- Pt2Ti2GeSi [Pm, No. 6]: r²SCAN electron occupation of the 4p subshell per germanium atom 3.2, normalized first moment of the occupied Ge 4p projected density of states about the VBM -3.00 eV, electron occupation of the 3p subshell per silicon atom 3.1, normalized first moment of the occupied Si 3p projected density of states about the VBM -3.07 eV
- In4Pt2Mg [R-3m, No. 166]: r²SCAN E_f -0.52 eV/atom
- Ni4Mg4Y3 [Immm, No. 71]: r²SCAN volume 19.4 Å³/atom
- Sn3Se2S2 [C2/m, No. 12]: r²SCAN+rVV10 normalized first moment of the occupied S 3p projected density of states about the VBM -3.27 eV
- NbCoPt2 [P4/mmm]: r²SCAN magnetic moment per atom 0.00 Bohr magnetons per atom
- C6H4N2O2S [P2_1/c, No. 14]: r²SCAN+SOC valence-band spin splitting 0.00 meV, spin-splitting coefficient αVB 0.00 eV Å, conduction-band spin splitting Δc 0.00 meV, CB spin-splitting coefficient α 0.00 eV Å
- ZnSiF6 [R-3]: r²SCAN band gap pressure coefficient 30.8 meV/GPa, calculated change in band gap per unit volumetric strain -1.07 eV, calculated derivative of the smallest direct gap with respect to ln V -2.05 eV, bulk modulus B 34.7 GPa
- Au6AgZr [C2/m, No. 12]: r²SCAN DOS(EF) 0.38 per eV per atom
- Fe2Cu2Y4Sr2O13 [C2/c, No. 15]: r²SCAN+U electron effective mass mn* (density of states) 4.1 mₑ, effective DOS Nc (T = 300 K) 2.1e+20 per cm³, energy separation to the next conduction band of the same spin 0.29 eV, effective mass of a hole (m*h) 1.4 mₑ, mdh* 2.3 mₑ, VB effective density of states at 300 K 8.5e+19 per cm³
- PtBaS3 [P6_3/mmc, No. 194]: r²SCAN hole effective mass mh* in the (001) plane 1.1 mₑ, effective mass of holes in the c direction 2.1 mₑ
- Ni4Th3Si4 [Immm, No. 71]: r²SCAN (ρλ)_max (worst transport axis) 22.5 ×10⁻¹⁶ Ω m²
- Ta2HfP [Cmcm, No. 63]: r²SCAN electron occupation of the 5d subshell per hafnium atom 3.1, occupied Hf 5d band center relative to the Fermi level -2.18 eV, electron occupation of the 5d subshell per tantalum atom 4.1, occupied Ta 5d band center relative to the Fermi level -2.34 eV, electron occupation of the 3p subshell per phosphorus atom 3.6, occupied P 3p band center relative to the Fermi level -5.12 eV
- InMnSrBr5 [C2/c, No. 15]: r²SCAN+U+rVV10 calculated minimum vertical gap between the valence and conduction bands 3.67 eV
- Ru2CuKO8 [R-3, No. 148]: r²SCAN dNN(Ru–O) 1.73 Å, dNN(Cu–O) 2.02 Å, dNN(K–O) 2.96 Å
- Al2In2Ba3 [C2/m, No. 12]: r²SCAN stiffness coefficient c46 1.2 GPa
- TcNaKBr6 [P-31c, No. 163]: r²SCAN+rVV10 hole effective mass mh* in the (001) plane 15 mₑ, effective mass of holes in the c direction 9.8 mₑ